DFT results

When orthorhombic V$_2$WCr in Immm is calculated with r²SCAN, the Drude plasma energy ħΩ_p is 6.35 eV, the root-mean-square Fermi velocity is 4.58 ×10⁵ m/s, the product of resistivity and mean free path is 6.29 ×10⁻¹⁶ Ω m², the ħω_p,min is 5.70 eV, the ω$_p$,max is 6.81 eV and the product of resistivity and electron mean free path along the most favourable axis is 5.75 ×10⁻¹⁶ Ω m². When orthorhombic W$_2$RuIr$_5$ in Amm2 is calculated with r²SCAN, the Drude plasma energy ħΩ_p is 4.89 eV, the root-mean-square Fermi velocity is 5.41 ×10⁵ m/s, the product of resistivity and mean free path is 11.8 ×10⁻¹⁶ Ω m², the ħω_p,min is 4.66 eV, the ω$_p$,max is 5.30 eV and the product of resistivity and electron mean free path along the most favourable axis is 10.1 ×10⁻¹⁶ Ω m². We ran r²SCAN on monoclinic Hf$_2$ZrNi$_2$Pd$_2$Sb$_4$ in Pm and found that its Drude plasma energy ħΩ_p is 1.31 eV, its root-mean-square Fermi velocity is 2.29 ×10⁵ m/s, its product of resistivity and mean free path is 73.3 ×10⁻¹⁶ Ω m², its ħω_p,min is 0.81 eV, its ω$_p$,max is 1.72 eV and its product of resistivity and electron mean free path along the most favourable axis is 51.2 ×10⁻¹⁶ Ω m². We ran r²SCAN on Zr5GaSi3 in P63/mcm and found that its Drude plasma energy ħΩ_p is 2.86 eV, its root-mean-square Fermi velocity is 3.08 ×10⁵ m/s, its product of resistivity and mean free path is 20.7 ×10⁻¹⁶ Ω m², its ħω_p,min is 2.11 eV, its ω$_p$,max is 3.96 eV and its product of resistivity and electron mean free path along the most favourable axis is 11.8 ×10⁻¹⁶ Ω m².